Calculated properties

Within DFT-PBEsol, Rb2K3Cl5 in C2/m, no. 12 is found to have a minimum interatomic distance of 3.196 Å.
Within DFT-PBE, WRuO4 in Cmmm is found to have an a-axis length of 6.811 Å, a cell parameter along the b axis of 6.902 Å, a c-axis length of 2.825 Å, a volumetric mass density of 8.725 g/cm3, an average nearest-neighbor distance of 1.973 Å and a minimum interatomic distance of 1.933 Å.
Within DFT (LDA), a 2D sheet of Mo2S3Se in Pmn2_1, no. 31 (1 layer) (remark: doubtful) is found to have an ionization potential (IP) of 6.20 eV.
A 2D sheet of Sb2Te3 (antimony tritelluride) in R-3m, no. 166 (1 layer) was studied in r2SCAN+D3(BJ), where its ionization potential (IP) equals 5.02 eV.
Within DFT-PBEsol, Pb5S3Se2(11-20) in R-3m, no. 166 (4.2 Å film) is found to have a theoretical energy band gap of 1.65 eV.
Within DFT (r2SCAN), Cl_O (2-fold site) in Al2H3P3O9 in P6_3/m, no. 176 (1 in 18) is found to have a total magnetization of the cell of 1 μ_B and a maximum site-projected spin moment of 0.136 μ_B.
Within DFT-PBEsol, a neutral In interstitial in In2GeSiO7 in Cm (33-atom cell, from the pure elements) is found to have a defect formation enthalpy ΔHf of 3.34 eV.
Within HSE06+D3(BJ), ilmenite sodium antimonate in R-3, no. 148 is found to have a theoretical energy band gap of 4.65 eV. In experiments on it, the band gap is 3.6 eV (ilmenite).
F_O (next to 2 Ti) in orthorhombic barium titanium oxide (1 in 18) was studied in DFT-PBE, where its a-axis length equals 4.063 Å, its cell parameter along the b axis equals 5.707 Å, its c-axis length equals 5.715 Å, its average bond length at the dopant site (2 nearest neighbors) equals 2.168 Å and its relative change in volume per atom equals -1.739 %.
Neutral Va_Zn in PtAgCuZn in Pmm2, no. 25 (32-atom cell) was studied in DFT (r2SCAN), where its DOS within ~0.4 eV of EF equals 0.321 states/eV per atom.
Within DFT-PBEsol, HfZrO4 (HZO) in Pc, no. 7 is found to have a theoretical energy band gap of 3.74 eV.
Within DFT (LDA), Li substituting for Ge in GeBi2Se4 in R3m (1 in 4) (remark: doubtful: it includes the strain energy of another functional's geometry) is found to have a substitution energy E_sub of -1.12 eV.
Within DFT-PBE, CaTi2O5(010) in Pmmn, no. 59 (17.6 Å film) is found to have a surface energy σ of 0.63 J/m².
The (100) surface of Ti2Mo3 in C2/m (6.3 Å film) was studied in DFT (LDA) (remark: doubtful: it includes the strain energy of another functional's geometry), where its surface energy σ equals 2.66 J/m².
Si3C2Sn in P3m1, no. 156 was studied in rev-vdW-DF2, where its DOS within ~0.2 eV of EF equals 0.056 states/eV per atom.
Within DFT (LDA), neutral Cu_i in ZnSiN2 (zinc silicon nitride) in R3m, no. 160 (28-atom cell, from the pure elements) (remark: doubtful: it includes the strain energy of another functional's geometry) is found to have a defect formation enthalpy ΔHf of 4.26 eV.